DFT results

* the reaction C2H2* → 2 CH* on Al-terminated θ-CuAl2(001): rev-vdW-DF2 (remark: the surface itself rearranges) breaking C–C bond length in the transition state 2.19 Å, TS imaginary mode frequency with a frozen slab (absolute value) 352 cm-1, net Bader charge on the adsorbate in the activated complex -2.98 e, E_ZPE(TS) − E_ZPE(IS) -0.08 eV
* splitting of CH2CCCHCHCHCC* into CH2CCCHCHCH* + C2* on the mixed aluminum/iridium-terminated IrAl(110) surface: rev-vdW-DF2 breaking C–C bond length in the transition state 2.01 Å, TS imaginary mode frequency with a frozen slab (absolute value) 352 cm-1, net Bader charge on the adsorbate in the activated complex -2.24 e, E_ZPE(TS) − E_ZPE(IS) -0.05 eV
* CHC* → CH* + C* on Ru(10-11): rev-vdW-DF2 breaking C–C bond length in the transition state 1.92 Å, TS imaginary mode frequency with a frozen slab (absolute value) 368 cm-1, net Bader charge on the adsorbate in the activated complex -1.02 e, E_ZPE(TS) − E_ZPE(IS) -0.05 eV
* scission of surface-bound CHCHCH into surface-bound C2H2 and CH on Mo(110): rev-vdW-DF2 breaking C–C bond length in the transition state 1.84 Å, TS imaginary mode frequency with a frozen slab (absolute value) 352 cm-1, net Bader charge on the adsorbate in the activated complex -1.72 e, E_ZPE(TS) − E_ZPE(IS) -0.02 eV
* CH2C(ads) → CH2(ads) + C(ads) on Si-terminated Mo5Si3(110): rev-vdW-DF2 (remark: the barrier may be too low, as DFT didn't follow the whole path) breaking C–C bond length in the transition state 2.20 Å, TS imaginary mode frequency with a frozen slab (absolute value) 212 cm-1, net Bader charge on the adsorbate in the activated complex -2.04 e, E_ZPE(TS) − E_ZPE(IS) -0.07 eV
* CH2C(ads) → CH2(ads) + C(ads) on Si-terminated CoSi2(111): rev-vdW-DF2 (remark: the surface itself rearranges) breaking C–C bond length in the transition state 2.06 Å, TS imaginary mode frequency with a frozen slab (absolute value) 353 cm-1, net Bader charge on the adsorbate in the activated complex -2.21 e, E_ZPE(TS) − E_ZPE(IS) -0.04 eV
* CH2CCHC* → CH2C* + CHC* on Si-terminated PtSi(011) (lattice parameters b < a < c): rev-vdW-DF2 breaking C–C bond length in the transition state 2.40 Å, TS imaginary mode frequency with a frozen slab (absolute value) 329 cm-1, net Bader charge on the adsorbate in the activated complex -1.49 e, E_ZPE(TS) − E_ZPE(IS) -0.14 eV
* dissociation step *CCCC → *CCC + *C on the (110) facet of CoAl terminated by both Al and Co: rev-vdW-DF2 breaking C–C bond length in the transition state 2.00 Å, TS imaginary mode frequency with a frozen slab (absolute value) 366 cm-1, net Bader charge on the adsorbate in the activated complex -2.97 e, E_ZPE(TS) − E_ZPE(IS) -0.06 eV
* dissociation of adsorbed C2 into 2 C adatoms on N/Ti-terminated TiN(100): rev-vdW-DF2 breaking C–C bond length in the transition state 2.05 Å, TS imaginary mode frequency with a frozen slab (absolute value) 241 cm-1, net Bader charge on the adsorbate in the activated complex -0.03 e, E_ZPE(TS) − E_ZPE(IS) -0.04 eV
* cleavage of chain-like *C6 into *CCCC and *C2 on the (211) facet of Rh, chain-C6: a chain of bare carbon atoms: rev-vdW-DF2 breaking C–C bond length in the transition state 2.04 Å, TS imaginary mode frequency with a frozen slab (absolute value) 559 cm-1, net Bader charge on the adsorbate in the activated complex -1.51 e, E_ZPE(TS) − E_ZPE(IS) -0.07 eV
* reaction chain-C6* → CCCC* + C2* on Si-terminated C54-TiSi2(111), chain-C6: a chain of bare carbon atoms: rev-vdW-DF2 (remark: the surface itself rearranges) breaking C–C bond length in the transition state 2.22 Å, TS imaginary mode frequency with a frozen slab (absolute value) 274 cm-1, net Bader charge on the adsorbate in the activated complex -6.17 e, E_ZPE(TS) − E_ZPE(IS) -0.08 eV
* dissociation of adsorbed CH2C(C)CH2 into adsorbed CH2CC and CH2 on the Al-terminated Al3Ta(110) surface: rev-vdW-DF2 breaking C–C bond length in the transition state 2.12 Å, TS imaginary mode frequency with a frozen slab (absolute value) 402 cm-1, net Bader charge on the adsorbate in the activated complex -3.51 e, E_ZPE(TS) − E_ZPE(IS) -0.11 eV
* splitting of CCCHCC* into CHCC* + C2* on the mixed aluminum/nickel-terminated NiAl(110) surface: rev-vdW-DF2 breaking C–C bond length in the transition state 2.26 Å, TS imaginary mode frequency with a frozen slab (absolute value) 273 cm-1, net Bader charge on the adsorbate in the activated complex -2.98 e, E_ZPE(TS) − E_ZPE(IS) -0.07 eV
* the reaction CCHCHCHCCHC* → CCHCHCHC* + CHC* on Ni(111): rev-vdW-DF2 breaking C–C bond length in the transition state 1.98 Å, TS imaginary mode frequency with a frozen slab (absolute value) 252 cm-1, net Bader charge on the adsorbate in the activated complex -1.30 e, E_ZPE(TS) − E_ZPE(IS) -0.08 eV
* CCCCC(a) → CCCC(a) + C(a) on RuSi(110) (CsCl prototype, Ru/Si termination): rev-vdW-DF2 breaking C–C bond length in the transition state 2.04 Å, TS imaginary mode frequency with a frozen slab (absolute value) 382 cm-1, net Bader charge on the adsorbate in the activated complex -3.43 e, E_ZPE(TS) − E_ZPE(IS) -0.06 eV
* the reaction CH3C(CH2)CH3* → CH3CCH3* + CH2* on Si-terminated tetragonal WSi2(112): rev-vdW-DF2 breaking C–C bond length in the transition state 2.28 Å, TS imaginary mode frequency with a frozen slab (absolute value) 500 cm-1, net Bader charge on the adsorbate in the activated complex -1.47 e, E_ZPE(TS) − E_ZPE(IS) -0.11 eV
* dissociation of CHCHC* into C2H2* and C* on Mo/N-terminated β-Mo2N(001): rev-vdW-DF2 (remark: the surface itself rearranges) breaking C–C bond length in the transition state 1.83 Å, TS imaginary mode frequency with a frozen slab (absolute value) 351 cm-1, net Bader charge on the adsorbate in the activated complex -1.24 e, E_ZPE(TS) − E_ZPE(IS) -0.07 eV
* bond cleavage in CH2CCCCH2* yielding CH2CC* and CH2C* on the Sc/Si-terminated (010) facet of ScSi (axes chosen so that c < a < b): rev-vdW-DF2 breaking C–C bond length in the transition state 2.11 Å, TS imaginary mode frequency with a frozen slab (absolute value) 292 cm-1, net Bader charge on the adsorbate in the activated complex -2.79 e, E_ZPE(TS) − E_ZPE(IS) -0.08 eV
* CH3CH* dissociation to CH3* and CH* on the Si termination of ZrSi2(021) (c < a < b setting): rev-vdW-DF2 breaking C–C bond length in the transition state 2.32 Å, TS imaginary mode frequency with a frozen slab (absolute value) 418 cm-1, net Bader charge on the adsorbate in the activated complex -1.50 e, E_ZPE(TS) − E_ZPE(IS) -0.10 eV
* the reaction C2H4* → 2 CH2* on Mo/Si-terminated tetragonal MoSi2(110): rev-vdW-DF2 breaking C–C bond length in the transition state 2.26 Å, TS imaginary mode frequency with a frozen slab (absolute value) 305 cm-1, net Bader charge on the adsorbate in the activated complex -1.33 e, E_ZPE(TS) − E_ZPE(IS) -0.08 eV
* reaction CCHCHCHC* → CHCHCHC* + C* on Ni/Si-terminated NiSi(010) (axes b < a < c): rev-vdW-DF2 breaking C–C bond length in the transition state 2.21 Å, TS imaginary mode frequency with a frozen slab (absolute value) 258 cm-1, net Bader charge on the adsorbate in the activated complex -3.60 e, E_ZPE(TS) − E_ZPE(IS) -0.09 eV
* C2H6* dissociation to 2 CH3* on the Si/Ti termination of Ti5Si3(0001): rev-vdW-DF2 (remark: the program warned about an electronic state) breaking C–C bond length in the transition state 2.29 Å, TS imaginary mode frequency with a frozen slab (absolute value) 646 cm-1, E_ZPE(TS) − E_ZPE(IS) -0.18 eV
* CCHCHCCHC* → CHCCHCHC* + C* on Ir(111): rev-vdW-DF2 breaking C–C bond length in the transition state 2.23 Å, TS imaginary mode frequency with a frozen slab (absolute value) 211 cm-1, net Bader charge on the adsorbate in the activated complex -0.83 e, E_ZPE(TS) − E_ZPE(IS) -0.06 eV
* the reaction CCHCHCHC* → CHCHCHC* + C* on Si-terminated Mo3Si(110): rev-vdW-DF2 (remark: the barrier may be too low, as DFT didn't follow the whole path) breaking C–C bond length in the transition state 2.40 Å, TS imaginary mode frequency with a frozen slab (absolute value) 159 cm-1, net Bader charge on the adsorbate in the activated complex -2.95 e, E_ZPE(TS) − E_ZPE(IS) -0.08 eV
* scission of surface-bound CH2CHCH into surface-bound C2H2 and CH2 on Cu(111): rev-vdW-DF2 breaking C–C bond length in the transition state 2.26 Å, TS imaginary mode frequency with a frozen slab (absolute value) 246 cm-1, net Bader charge on the adsorbate in the activated complex -0.84 e, E_ZPE(TS) − E_ZPE(IS) -0.10 eV
* the reaction C2H5* → CH3* + CH2* on Hf/N-terminated HfN(100): rev-vdW-DF2 breaking C–C bond length in the transition state 2.16 Å, TS imaginary mode frequency with a frozen slab (absolute value) 521 cm-1, net Bader charge on the adsorbate in the activated complex -0.92 e, E_ZPE(TS) − E_ZPE(IS) -0.10 eV
* the reaction CHC* → CH* + C* on W(110): rev-vdW-DF2 breaking C–C bond length in the transition state 2.01 Å, TS imaginary mode frequency with a frozen slab (absolute value) 451 cm-1, net Bader charge on the adsorbate in the activated complex -1.75 e, E_ZPE(TS) − E_ZPE(IS) -0.07 eV
* decomposition of a surface-bound C6 chain to 2 CCC adsorbates on silicon-terminated NbSi2(10-12), chain-C6: a chain of bare carbon atoms: rev-vdW-DF2 (remark: the surface itself rearranges) breaking C–C bond length in the transition state 1.98 Å, TS imaginary mode frequency with a frozen slab (absolute value) 463 cm-1, net Bader charge on the adsorbate in the activated complex -4.28 e, E_ZPE(TS) − E_ZPE(IS) -0.10 eV
* elementary step CCHCCHC(ad) → CCHC(ad) + CHC(ad) on TiSi(210) terminated by Si atoms (axis order b < c < a): rev-vdW-DF2 (remark: the barrier may be too low, as DFT didn't follow the whole path) breaking C–C bond length in the transition state 2.22 Å, TS imaginary mode frequency with a frozen slab (absolute value) 155 cm-1, net Bader charge on the adsorbate in the activated complex -3.47 e, E_ZPE(TS) − E_ZPE(IS) -0.08 eV
* the reaction CCHCO* → CHC* + CO* on Co(0001): rev-vdW-DF2 breaking C–C bond length in the transition state 1.73 Å, TS imaginary mode frequency with a frozen slab (absolute value) 291 cm-1, net Bader charge on the adsorbate in the activated complex -1.14 e, E_ZPE(TS) − E_ZPE(IS) -0.08 eV
* the reaction CH3CC* → CH3* + C2* on Al-terminated RuAl(100): rev-vdW-DF2 breaking C–C bond length in the transition state 2.05 Å, TS imaginary mode frequency with a frozen slab (absolute value) 383 cm-1, net Bader charge on the adsorbate in the activated complex -2.48 e, E_ZPE(TS) − E_ZPE(IS) -0.08 eV
* splitting of CH3CCH* into CH3C* + CH* on the mixed aluminum/rhodium-terminated RhAl(110) surface: rev-vdW-DF2 breaking C–C bond length in the transition state 2.24 Å, TS imaginary mode frequency with a frozen slab (absolute value) 301 cm-1, net Bader charge on the adsorbate in the activated complex -1.58 e, E_ZPE(TS) − E_ZPE(IS) -0.09 eV